rev-vdW-DF2//r²SCAN+rVV10 predicts that the etch step (*Si)SiF3 + F2(g) → *SiF + SiF4(g) (F2 breaking the last Si-Si back bond; once the site has reacted with 2 F2) on Si(111) with every top Si atom bearing a single F (1.15 nm² cell) (remark: not checked against measurements; a better way to the gas may need less; an adsorbed atom starts beneath the surface; other bonds change too; the product probably lies well above its usual form) has a desorption energy of the gaseous product of 0.28 eV. r²SCAN+rVV10 gives the ligand transfer F* + AlCl(CH3)2 → CH3* + AlFCl(CH3), which hands CH3 to a top Ga atom (originally bonded to 3 F and 2 O; already with 1 CH3 in place of as many F) on fluorinated β-Ga2O3(010) with 11.6×10¹⁴ F/cm² (1.37 nm² cell) (remark: not checked against measurements; includes a rearrangement after desorption; the ligand ends on another atom; the surface is metastable, as it has a lower form) a desorption energy of the gaseous product of -0.48 eV. r²SCAN+rVV10 predicts that the reaction O-H* + GaEt3 → O-GaEt2* + C2H6 (first ligand exchange) on monoclinic HfO2(-111) ALD starting surface with 2.3 terminal hydroxyls and 2.3 bridging hydroxyls (OH) per nm² (1.31 nm² cell) (remark: not checked against measurements; includes a rearrangement after desorption; other bonds change too) has a desorption energy of the gaseous product of -0.70 eV. ωB97M-V//r²SCAN+rVV10 gives the reaction Y-O-H* + Hf(NMe2)4 → Y-O-Hf(NMe2)3* + HNMe2 (next cycle's ligand exchange; following O-H* + YCp3 → O-Y(C5H5)2* + CpH and then O-Y(C5H5)2* + H2O → O-Y(C5H5)(OH)* + CpH and then O-Y(C5H5)(OH)* + H2O → O-Y(OH)2* + CpH; the grafted Y is bonded to three O and one OH of the surface) on hydroxylated α-cristobalite SiO2(101) with 4.9 single silanols per nm² (1.63 nm² cell) (remark: not checked against measurements; a surface group had already gained or lost an atom, unlike in the equation; includes a rearrangement after desorption; other bonds change too; the reference surface relaxed to a lower form; the starting fragment isn't quite the equation's) a desorption energy of the gaseous product of -0.50 eV. r²SCAN+rVV10 gives the reaction H* + H* → H2(g) (recombinative desorption; both atoms leave one Ge atom) with both atoms from the first of two neighbouring top atoms that aren't dimerised (GeH-H and GeH-H) on H-covered Si(001)-2×1, with its top two layers of Ge (2.36 nm² cell) (remark: not checked against measurements; includes a rearrangement after desorption) a desorption energy of the gaseous product of -0.22 eV. r²SCAN+rVV10 predicts that the etch step *Ti + *OH + HBr(g) → *Ti-Br + H2O(g) (HBr turning OH into H2O) on hydroxylated anatase TiO2(001), with 4.7 terminal OH per nm² (1.28 nm² cell) (remark: not checked against measurements; a better way to the gas may need less) has a desorption energy of the gaseous product of 1.79 eV. RPBE//r²SCAN+rVV10 gives the etch step *RuO + *F → RuOF(g) (the Ru is an adatom, and takes F from the terrace) on Ru(0001) with its terrace covered by 1.0 F per nm² (1.01 nm² cell) (remark: not checked against measurements; a structure isn't fully relaxed; its electronic state is in doubt; the open-shell product is less sure) a desorption energy of the gaseous product of 3.60 eV and a desorption energy of the gaseous product (from its lowest adsorbed form found) of 4.07 eV. r²SCAN+rVV10 gives the etch step (*Ge)(*GeH)2GeH + HBr(g) → (*Ge)(*GeH)2GeBr + H2(g) (HBr replacing H) on H-covered Ge(110) with one adatom bound to each topmost Ge (1.36 nm² cell) (remark: not checked against measurements; includes a rearrangement after desorption) a desorption energy of the gaseous product of -0.60 eV. r²SCAN+rVV10 gives the reaction O-H* + Hf(NEtMe)4 → O-Hf(NEtMe)3* + HNEtMe (first ligand exchange) on hydroxylated α-Al2O3 substrate, (0001) face, bridging OH site density 15.3 nm⁻² (1.37 nm² cell) (remark: not checked against measurements; includes a rearrangement after desorption; other bonds change too) a desorption energy of the gaseous product of -0.96 eV. HSE06-D3(BJ)//r²SCAN+rVV10 gives the etch step (*N)SiF3 + CHF3(g) → *N(CHF2) + SiF4(g) (CHF3 breaking the last Si-N back bond; once the site has reacted with 2 HF) on β-Si3N4(0001) slab whose surface carries 6.0 F atoms and 6.0 NH species per nm² (1.50 nm² cell) (remark: not checked against measurements; a better way to the gas may need less) a desorption energy of the gaseous product of 0.30 eV. RPBE//r²SCAN+rVV10 gives the etch step (*C)3Si(OH) + HF(g) + H2O(g) → (*C)2SiF(OH) + *CH + H2O(g) (HF breaking the Si-C back bond, with H2O as the proton's relay) on OH/4H-SiC(0001) (1 OH per surface Si site) (0.98 nm² cell) (remark: not checked against measurements; a better way to the gas may need less; on the hexagonally stacked one of this polytype's two terraces) a desorption energy of the gaseous product of 0.06 eV. HSE06-D3(BJ)//r²SCAN+rVV10 predicts that the reaction Cl* + H* → HCl(g) (recombinative desorption) at neighbouring atoms of two dimers in one row (Si-Cl and Si-H) on otherwise H-covered Si(001)-2×1, with one As atom just under the site (2.36 nm² cell) (remark: not checked against measurements) has a desorption energy of the gaseous product of 0.29 eV. r²SCAN+rVV10 predicts that the etch step *MoBr + *Br → MoBr2(g) (the Mo is an adatom, and takes Br from the terrace) on Mo(110) with 0.9 Br per nm² on its terrace (1.12 nm² cell) (remark: not checked against measurements; the open-shell product is less sure) has a desorption energy of the gaseous product (from its lowest adsorbed form found) of 5.92 eV. RPBE//r²SCAN+rVV10 predicts that the etch step *La + *OH + HBr(g) → *La-Br + H2O(g) (HBr turning OH into H2O) on hydroxylated hexagonal La2O3(0001), with 10.0 OH per nm² (1.20 nm² cell) (remark: not checked against measurements; a better way to the gas may need less; the surface has many forms, and lower ones may exist; the surface is metastable, as it has a lower form) has a desorption energy of the gaseous product of 0.03 eV.